Formula	Space group	Theory	Result
Ca4In2N	I41/amd	r2SCAN meta-GGA	elastic constant (C11) 90.6 GPa; elastic constant (C12) 30.4 GPa; elastic constant (C13) 28.4 GPa; elastic constant (C33) 76.5 GPa; elastic constant (C44) 42.8 GPa; elastic constant (C66) 43.4 GPa
HfNbNiSi2	C2/m	r2SCAN meta-GGA	elastic constant (C44) 126 GPa; elastic constant (C55) 113 GPa; elastic constant (C66) 125 GPa; elastic constant (C15) 2.3 GPa; elastic constant (C25) 0.8 GPa; elastic constant (C35) -1.2 GPa